{"formula": "W(110) (clean surface)", "case": "reaction MoO2(acac)2 → C10H13MoO6* + H* (by C-H scission; MoO2(acac)2 = bis(acetylacetonato)dioxomolybdenum) at a full inhibitor layer of acetic acid (bound by AcOH → C2H3O2* + ½ H2; 7.4 per nm²), less one molecule per cell,, 1.48 nm² periodic slab model", "xc": "rev-vdW-DF2//r2SCAN+rVV10", "remark": "not checked against measurements", "transition-state energy (relative to the separated reactants) [eV]": 1.12, "activation barrier (from the adsorbed state) [eV]": 1.75, "shift of the transition-state energy by the inhibitor (inhibited less uninhibited surface, each at its best site) [eV]": 6.54}